Calculated properties

wurtzite GaN co-doped with Mg (12.5% of cation sites) and Si (12.5% of cation sites), stress-free, one Ga36Mg6Si6N48 SQS, homogeneous ferroelectric reversal along the path through the layered-hexagonal nonpolar reference / LDA (remark: the same calculation in r2SCAN+rVV10 missed its lab check; real films switch at far lower fields) / intrinsic coercive field from max. dE/dP along the path, forward switching 41.8 MV/cm / intrinsic E_c from the steepest slope of the path (backward) 41.7 MV/cm
polar orthorhombic ZrO2 (space group 29) with cation-site Ni at 6.25% and compensating O vacancies on 3.12% of the O sublattice, zero external stress, one special quasi-random Zr30Ni2O62 cell, domain-wall-free switching with interchange of the spacer and polar layers / LDA (remark: the same calculation in r2SCAN+rVV10 missed its lab check; real films switch at far lower fields) / intrinsic coercive field from max. dE/dP along the path, forward switching 7.9 MV/cm / intrinsic E_c from the steepest slope of the path (backward) 3.5 MV/cm
wz-Ga0.75Sc0.25N with a cation-site Lu concentration of 4.17%, stress-free, one Ga34Sc12Lu2N48 SQS, homogeneous ferroelectric reversal along the path through the layered-hexagonal nonpolar reference / r²SCAN (remark: the same calculation in r2SCAN+rVV10 missed its lab check; real films switch at far lower fields) / intrinsic coercive field from max. dE/dP along the path, forward switching 24.3 MV/cm / intrinsic E_c from the steepest slope of the path (backward) 24.1 MV/cm
polar orthorhombic Hf0.5Zr0.5O2 with Ti substituting for 6.25% of the cations, (111) thin film, in-plane biaxial strain +2%, one Hf15Zr15Ti2O64 quasirandom supercell, homogeneous ferroelectric switching with the path passing through the tetragonal polymorph / r²SCAN+rVV10 (remark: this method missed its lab check; real films switch at far lower fields) / intrinsic coercive field from max. dE/dP along the path, forward switching 10.4 MV/cm / intrinsic E_c from the steepest slope of the path (backward) 10.3 MV/cm